DFT (r2SCAN) gives N on Si's site near the interface of SiO2 on Si(001) (model 2) (0.8 Å deep in a-SiO₂, measured from interface 1) (remark: one site in one model; includes a wider rearrangement of the stack; its rebonding leaves an atom further out short of a bond; its depth differs with its charge; the same calculation in HSE06 missed its lab check) a thermodynamic charge-state transition energy (+1/-1) from the top of the silicon valence band of 0.65 eV.